wurtzite aluminum nitride, Cd(Al) defect, charge 0, spin 1/2, about C3v symmetry, nucleus: N with 4 Al at 1.89 Å, 2.87 Å from the atom with the most spin, mean of 3 alike | PBEsol on HSE06 geometries | isotropic ¹⁴N hfcc: 1.81 MHz | ¹⁴N anisotropic hyperfine constant b (A∥ = a + 2b): 2.50 MHz | ¹⁴N nuclear quadrupole coupling constant: 0.20 MHz | N↑ − N↓ in the atom's Voronoi cell: 0.047 electrons